{"formula": "BaIrAs", "sg": "P63/mmc", "xc": "r2SCAN+rVV10", "atomic volume [Å3/atom]": 25.0}
{"formula": "lithium hydroxide chloride", "sg": "P4mm, no. 99", "xc": "the Bethe-Salpeter equation for an X-ray absorption spectrum (on r2SCAN's bands)", "Bethe–Salpeter Li 1s photoabsorption cross section at the lowest-energy peak [Mb]": 15.55}
{"formula": "Hg₃I", "sg": "Fdd2, no. 43", "xc": "r2SCAN+rVV10", "fraction of incident solar radiation absorbed by a flat surface [%]": 57, "−Re(ε)/Im(ε) at a wavelength of 633 nm": 0.00, "reflectance at 633 nm [%]": 39, "light transmittance τ_v of a layer of thickness 10 nm under daylight illumination [%]": 45, "reflectance difference between polarizations at 633 nm [points]": 21, "ratio of the second-largest to the largest principal plasma energy": 0.42}
{"formula": "La6B2N7", "sg": "C2/m", "xc": "r2SCAN+rVV10", "net magnetization [μB per atom]": 0.00}
{"formula": "K₂HfO₃", "sg": "Cmc2₁, no. 36", "xc": "r2SCAN+rVV10", "net magnetization [μB per atom]": 0.00}
{"formula": "SnBrF", "sg": "Pnma", "xc": "the Bethe-Salpeter equation (on r2SCAN's bands)", "Bethe-Salpeter binding energy E_b of the first singlet exciton [eV]": 0.342, "energy offset ΔE of the lowest optically bright exciton from the lowest singlet state [meV]": 0.000, "energy difference ΔE between the first non-dark singlet state and the lowest singlet state [meV]": 0.000, "total oscillator strength of the lowest bright exciton [per nm³]": 0.55, "f_osc (first bright exciton, optimal polarization) [per nm³]": 1.7}
{"formula": "GaTeF", "sg": "Pnnm, no. 58", "xc": "derived from perturbation theory for the dielectric response (r2SCAN)", "Δn (in-plane)": 0.382}
{"formula": "In₂Te₃Se₂", "sg": "Cmc2₁, no. 36", "xc": "r2SCAN+rVV10", "net magnetization [μB per atom]": 0.00}